Calculated properties

| formula | case | method | remark | electrostatic potential step Δφ across the slab (vacuum above minus below) [mV] |
|---|---|---|---|---|
| AbC CbA-stacked SnSSe/HfSe₂ heterobilayer with SnSSe on top, ordered Se-Sn-S from the bottom | stacking order: bottom → top, anions: uppercase, in-plane lattices: strained to match | HSE06-D3(BJ) on r2SCAN+rVV10 geometries | not checked against measurements | -276.4 |